Calculated properties

Formula	Symmetry	Theory	Interband ε2 (3 eV)	Interband ε2 (5 eV)
SrNiIrCu	R3m	r²SCAN	11	5.1